DFT results

RbLiSnBrCl<sub>5</sub> (space group P1) / SCAN (remark: doubtful: it includes the strain energy of another functional's geometry) / ΔE<sub>mix</sub> vs. P312 RbLiSnCl<sub>6</sub> and P312 RbLiSnBr<sub>6</sub> -0.727 meV per atom
RbLiSnBr<sub>5</sub>Cl (space group P1) / r²SCAN50 (remark: doubtful: it includes the strain energy of another functional's geometry) / ΔE<sub>mix</sub> vs. P312 RbLiSnCl<sub>6</sub> and P312 RbLiSnBr<sub>6</sub> 0.131 meV per atom